Formula & System & Method & Quadrupole coupling constant of ⁶⁷Zn [MHz] & net unpaired spin inside the atomic Voronoi polyhedron [electrons] \\
\hline
zinc monoxide & complex formed by Ag replacing Zn and Al replacing Zn, charge +1, spin 1/2, about C1 symmetry, nucleus: Zn with 4 O at 1.96 to 1.99 Å, 3.36 Å from the atom with the most spin & DD-PBE0 on HSE06 geometries & 7.87 & 0.003 \\